formula; system; functional; remark; result
amorphous oxide with a metal composition of In:Ga:Zn = 2:1:2; "O atom (bonded to 3 In and 1 Zn; 2.93 Å from the defect) at an O vacancy (charge +2; the missing O was bonded to 3 In; nearest metals In at 2.3 Å, In at 2.4 Å, In at 2.5 Å, Zn at 3.2 Å and In at 3.4 Å)"; LAK on r2SCAN geometries; "such values missed their lab check; a learned potential made the glass; includes a lasting rearrangement of the glass; the sign means little, as η is near 1"; C_Q(¹⁷O) -2.12 MHz
Ga-Zn-O in the amorphous phase (Ga:Zn at. ratio 2:1); "O atom (bonded to 1 Ga and 2 Zn; 3.91 Å from the defect) at an O vacancy holding one H (charge +1; as H on metal; the missing O was bonded to 2 Ga and 1 Zn; nearest metals Ga at 1.7 Å, Zn at 3.0 Å, Ga at 3.0 Å, Ga at 3.2 Å and Ga at 3.5 Å)"; r²SCAN; "such values missed their lab check; a learned potential made the glass; includes a lasting rearrangement of the glass; the sign means little, as η is near 1"; "C_Q(¹⁷O) 3.94 MHz; asymmetry parameter of the nuclear quadrupole interaction 0.95"
In-Ga-O in the amorphous phase (In:Ga at. ratio 1:2); "O atom (bonded to 1 In and 2 Ga; 3.00 Å from the defect) at interstitial H (charge -1; as a hydroxyl; nearest metals Ga at 2.5 Å, In at 2.7 Å, Ga at 2.8 Å, Ga at 3.0 Å and In at 3.1 Å)"; LAK on r2SCAN geometries; "such values missed their lab check; a learned potential made the glass; metals trap two of the electrons, and in HSE06 such forms are almost never as stable as charge +1"; C_Q(¹⁷O) 4.90 MHz
amorphous oxide with a metal composition of In:Ga:Zn = 2:3:1; "O atom (bonded to 2 In and 2 Zn; 3.52 Å from the defect) at interstitial H (charge +1; as a hydroxyl; nearest metals Ga at 2.6 Å, Ga at 2.6 Å, In at 2.7 Å, Zn at 2.8 Å and Ga at 2.8 Å)"; r²SCAN; "such values missed their lab check; a learned potential made the glass; includes a lasting rearrangement of the glass"; "C_Q(¹⁷O) -1.82 MHz; asymmetry parameter of the nuclear quadrupole interaction 0.67"
amorphous oxide with a metal composition of In:Ga:Zn = 1:3:6; "O atom (bonded to 2 Ga and 1 Zn; 2.63 Å from the defect) at an O vacancy (charge 0; the missing O was bonded to 2 Ga and 1 Zn; nearest metals Ga at 1.5 Å, Ga at 1.6 Å, Zn at 2.4 Å, Ga at 3.3 Å and Zn at 3.5 Å)"; HSE06 on r2SCAN geometries; "such values missed their lab check; a learned potential made the glass"; C_Q(¹⁷O) 5.58 MHz
amorphous oxide with a metal composition of In:Ga:Zn = 4:1:1; O atom (bonded to 2 In and 1 Ga at 1.86 to 2.17 Å), defect-free quenched configuration #7; LAK on r2SCAN geometries; "such values missed their lab check; a learned potential made the glass"; C_Q(¹⁷O) 5.24 MHz
amorphous InGaZnO4 of low density (5.24 g/cm³); "O atom (bonded to 1 In, 1 Ga and 1 Zn; 3.98 Å from the defect) at interstitial H (charge +1; as a hydroxyl; nearest metals Zn at 2.4 Å, Zn at 2.4 Å, Zn at 2.7 Å, In at 2.8 Å and Ga at 2.9 Å)"; HSE06 on r2SCAN geometries; "such values missed their lab check; a learned potential made the glass; includes a lasting rearrangement of the glass"; C_Q(¹⁷O) 5.61 MHz
Ga-Zn-O in the amorphous phase (Ga:Zn at. ratio 1:2); "O atom (bonded to 4 Zn; 3.21 Å from the defect) at an O vacancy holding two H (charge +2; as one H on metal and a hydroxyl; the missing O was bonded to 1 Ga and 3 Zn; nearest metals Zn at 1.7 Å, Zn at 2.0 Å, Zn at 2.9 Å, Ga at 3.0 Å and Zn at 3.1 Å)"; HSE06 on r2SCAN geometries; "such values missed their lab check; a learned potential made the glass; includes a lasting rearrangement of the glass"; C_Q(¹⁷O) 2.93 MHz
In-Zn-O in the amorphous phase (In:Zn at. ratio 1:1); "O atom (bonded to 3 In and 1 Zn; 3.55 Å from the defect) at an O vacancy holding one H (charge -1; as H on metal; the missing O was bonded to 1 In and 3 Zn; nearest metals Zn at 2.2 Å, Zn at 2.2 Å, Zn at 2.2 Å, In at 2.3 Å and Zn at 2.7 Å)"; LAK on r2SCAN geometries; "such values missed their lab check; a learned potential made the glass; it may ionize in a larger cell; metals trap two of the electrons, and in HSE06 such forms are almost never as stable as charge +1"; C_Q(¹⁷O) 2.87 MHz
amorphous In-Ga-Zn oxide (In:Ga:Zn = 2:1:3); "O atom (bonded to 1 In and 3 Zn; 3.08 Å from the defect) at interstitial H (charge -1; as a hydroxyl; nearest metals Zn at 2.3 Å, Zn at 2.3 Å, Zn at 2.5 Å, Zn at 2.6 Å and Zn at 2.8 Å)"; HSE06 on r2SCAN geometries; "such values missed their lab check; a learned potential made the glass; metals trap two of the electrons, and in HSE06 such forms are almost never as stable as charge +1; includes a lasting rearrangement of the glass"; C_Q(¹⁷O) 1.42 MHz
amorphous oxide with a metal composition of In:Ga:Zn = 1:4:1; "O atom (bonded to 1 In, 2 Ga and 1 Zn; 3.22 Å from the defect) at interstitial H (charge +1; as a hydroxyl; nearest metals Ga at 2.4 Å, In at 2.7 Å, Ga at 3.0 Å, Zn at 3.1 Å and Ga at 3.4 Å)"; LAK on r2SCAN geometries; "such values missed their lab check; a learned potential made the glass"; C_Q(¹⁷O) -1.51 MHz
In-Ga-O in the amorphous phase (In:Ga at. ratio 3:1); "O atom (bonded to 3 In; 2.61 Å from the defect) at an O vacancy holding one H (charge -1; as H on metal; the missing O was bonded to 2 In and 2 Ga; nearest metals Ga at 1.8 Å, In at 2.3 Å, In at 2.6 Å, Ga at 3.4 Å and Ga at 3.5 Å)"; r²SCAN; "such values missed their lab check; a learned potential made the glass; the structure isn't a minimum in HSE06; it may ionize in a larger cell; metals trap two of the electrons, and in HSE06 such forms are almost never as stable as charge +1; includes a lasting rearrangement of the glass"; "C_Q(¹⁷O) 4.60 MHz; asymmetry parameter of the nuclear quadrupole interaction 0.34"
Ga-Zn-O in the amorphous phase (Ga:Zn at. ratio 1:5); "O atom (bonded to 4 Zn; 2.75 Å from the defect) at an O vacancy (charge +2; the missing O was bonded to 1 Ga and 3 Zn; nearest metals Zn at 1.8 Å, Zn at 2.1 Å, Zn at 2.3 Å, Ga at 2.5 Å and Zn at 3.2 Å)"; r²SCAN; "such values missed their lab check; a learned potential made the glass"; "C_Q(¹⁷O) 1.71 MHz; asymmetry parameter of the nuclear quadrupole interaction 0.87"
amorphous oxide with a metal composition of In:Ga:Zn = 10:1:1; "O atom (bonded to 4 In; 3.84 Å from the defect) at an O vacancy (charge +2; the missing O was bonded to 4 In; nearest metals In at 2.0 Å, In at 2.2 Å, In at 2.3 Å, In at 2.3 Å and Ga at 3.4 Å)"; r²SCAN; "such values missed their lab check; a learned potential made the glass"; "C_Q(¹⁷O) 3.17 MHz; asymmetry parameter of the nuclear quadrupole interaction 0.47"
Ga-Zn-O in the amorphous phase (Ga:Zn at. ratio 5:1); "O atom (bonded to 3 Ga; 2.96 Å from the defect) at an O vacancy holding two H (charge 0; as two H on metals; the missing O was bonded to 3 Ga; nearest metals Ga at 1.7 Å, Ga at 1.9 Å, Ga at 2.0 Å, Ga at 3.2 Å and Zn at 3.2 Å)"; r²SCAN; "such values missed their lab check; a learned potential made the glass; includes a lasting rearrangement of the glass"; "C_Q(¹⁷O) 5.64 MHz; asymmetry parameter of the nuclear quadrupole interaction 0.38"
In-Zn-O in the amorphous phase (In:Zn at. ratio 1:2); "O atom (of a hydroxyl; neighbours In at 2.22 Å (which has 6 O), In at 2.26 Å (6 O), Zn at 2.29 Å (5 O); H at 0.973 Å; 0.97 Å from the defect) at interstitial H (charge +1; as a hydroxyl; nearest metals Zn at 2.3 Å, Zn at 2.5 Å, In at 2.7 Å, In at 2.7 Å and In at 2.7 Å)"; HSE06 on r2SCAN geometries; "such values missed their lab check; a learned potential made the glass"; "C_Q(¹⁷O) -6.17 MHz; asymmetry parameter of the nuclear quadrupole interaction 0.80"
Ga-Zn-O in the amorphous phase (Ga:Zn at. ratio 1:1); "O atom (bonded to 3 Ga; 3.13 Å from the defect) at an O vacancy (charge +2; the missing O was bonded to 2 Ga and 1 Zn; nearest metals Ga at 1.7 Å, Ga at 2.0 Å, Zn at 2.3 Å, Ga at 2.6 Å and Ga at 2.7 Å)"; r²SCAN; "such values missed their lab check; a learned potential made the glass"; "C_Q(¹⁷O) 6.12 MHz; asymmetry parameter of the nuclear quadrupole interaction 0.17"
amorphous In-Ga oxide (In:Ga = 2:1); "O atom (bonded to 4 In; 3.20 Å from the defect) at interstitial H (charge -1; as a hydroxyl; nearest metals In at 2.5 Å, In at 2.7 Å, In at 2.7 Å, In at 2.7 Å and In at 2.8 Å)"; LAK on r2SCAN geometries; "such values missed their lab check; a learned potential made the glass; metals trap two of the electrons, and in HSE06 such forms are almost never as stable as charge +1; includes a lasting rearrangement of the glass"; C_Q(¹⁷O) -3.47 MHz
In-Ga-O in the amorphous phase (In:Ga at. ratio 1:1); "O atom (bonded to 3 In; 3.12 Å from the defect) at an O vacancy holding one H (charge +1; as H on metal; the missing O was bonded to 2 In and 1 Ga; nearest metals Ga at 1.7 Å, In at 2.2 Å, In at 2.3 Å, In at 3.6 Å and In at 3.7 Å)"; LAK on r2SCAN geometries; "such values missed their lab check; a learned potential made the glass"; C_Q(¹⁷O) 5.39 MHz
amorphous In-Ga-Zn oxide (In:Ga:Zn = 1:1:4); "O atom (bonded to 1 In and 3 Zn; 3.94 Å from the defect) at interstitial H (charge +1; as a hydroxyl; nearest metals Zn at 2.4 Å, Zn at 2.5 Å, Zn at 2.5 Å, Zn at 2.7 Å and In at 3.2 Å)"; r²SCAN; "such values missed their lab check; a learned potential made the glass"; "C_Q(¹⁷O) -3.32 MHz; asymmetry parameter of the nuclear quadrupole interaction 0.60"
amorphous In-Ga-Zn oxide (In:Ga:Zn = 1:1:2); "O atom (bonded to 2 Ga and 1 Zn; 2.88 Å from the defect) at an O vacancy (charge +2; the missing O was bonded to 1 In and 2 Ga; nearest metals Ga at 1.8 Å, In at 2.4 Å, Ga at 2.7 Å, Ga at 3.2 Å and In at 3.6 Å)"; r²SCAN; "such values missed their lab check; a learned potential made the glass"; "C_Q(¹⁷O) 4.06 MHz; asymmetry parameter of the nuclear quadrupole interaction 0.77"
In-Ga-O in the amorphous phase (In:Ga at. ratio 1:5); "O atom (neighbours Ga at 1.87 Å (which has 4 O), Ga at 1.91 Å (3 O), In at 2.20 Å (6 O); 1.95 Å from the defect) at an O vacancy holding one H (charge -1; as H on metal; the missing O was bonded to 3 Ga; nearest metals Ga at 1.6 Å, Ga at 1.8 Å, Ga at 2.5 Å, Ga at 3.4 Å and Ga at 3.6 Å)"; HSE06 on r2SCAN geometries; "such values missed their lab check; a learned potential made the glass; metals trap two of the electrons, and in HSE06 such forms are almost never as stable as charge +1"; "C_Q(¹⁷O) 5.20 MHz; asymmetry parameter of the nuclear quadrupole interaction 0.33"
Ga2O3 with an amorphous structure; "O atom (bonded to 2 Ga; to 3 Ga without the defect; 3.41 Å from the defect) at an O vacancy (charge 0; the missing O was bonded to 4 Ga; nearest metals Ga at 1.2 Å, Ga at 1.7 Å, Ga at 2.2 Å, Ga at 2.5 Å and Ga at 3.5 Å)"; LAK on r2SCAN geometries; "such values missed their lab check; a learned potential made the glass"; C_Q(¹⁷O) 4.91 MHz
In-Zn-O in the amorphous phase (In:Zn at. ratio 2:1); O atom (bonded to 2 In and 2 Zn at 1.91 to 2.24 Å), defect-free quenched configuration #7; r2SCAN with semicore states; "such values missed their lab check; a learned potential made the glass"; C_Q(¹⁷O) 2.39 MHz